Computed values

At the rev-vdW-DF2 level, direct dissociation of CN* to adsorbed C and adsorbed N over Ru(10-15) (remark: this method missed its lab check) shows a reaction barrier measured from the adsorbed reactant of 1.41 eV.

According to r2SCAN+rVV10//rev-vdW-DF2, AlHI<sub>2</sub>* → AlHI* + I* on Al/Ir-terminated IrAl(110) (remark: the same calculation in rev-vdW-DF2 missed its lab check; a bond is so stretched that an adsorbate may be little more than its pieces; the barrier may be too low, as DFT didn't follow the whole path) has a reaction barrier measured from the adsorbed reactant of 0.27 eV.

At the RPBE//rev-vdW-DF2 level, *CH<sub>3</sub>I → *CH<sub>3</sub> + *I over Mo(110) shows a reaction barrier measured from the adsorbed reactant of 0.33 eV and an E<sub>TS</sub> − E(gas-phase reactant) of -0.25 eV.

According to optB88-vdW//rev-vdW-DF2, *CHCHO → *C<sub>2</sub>H<sub>2</sub> + *O over Ni(111) (remark: the same calculation in rev-vdW-DF2 missed its lab check) has a reaction barrier measured from the adsorbed reactant of 1.03 eV.

According to optB88-vdW//rev-vdW-DF2, the reaction cyclo[C(CF3)CHC(CF3)OSiO]* → SiOC(CF3)(CHC(CF3)(O))* on Rh(111) (remark: the same calculation in rev-vdW-DF2 missed its lab check) has a reaction barrier measured from the adsorbed reactant of 0.30 eV.

According to r2SCAN+rVV10//rev-vdW-DF2, the elementary step NH* → H* + N* over the silicon-terminated (10-11) facet of hexagonal MoSi<sub>2</sub> (remark: the same calculation in rev-vdW-DF2 missed its lab check) has a reaction barrier measured from the adsorbed reactant of 1.52 eV.

At the rev-vdW-DF2 level, the reaction Pt(CH3)(cod)* → Pt(cod)* + CH3* on Si-terminated PtSi(011) (axes b < a < c) (cod: 1,5-cyclooctadiene) (remark: this method missed its lab check) shows a reaction barrier measured from the adsorbed reactant of 0.36 eV.

At the r2SCAN+rVV10//rev-vdW-DF2 level, the surface step Ir(CH<sub>3</sub>C(O)CC(CH<sub>3</sub>)O)(C<sub>2</sub>H<sub>4</sub>)<sub>2</sub>* → Ir(C<sub>2</sub>H<sub>4</sub>)<sub>2</sub>* + CH<sub>3</sub>C(O)CC(CH<sub>3</sub>)O* on the Ir(211) surface (remark: the same calculation in rev-vdW-DF2 missed its lab check) shows a reaction barrier measured from the adsorbed reactant of 0.27 eV.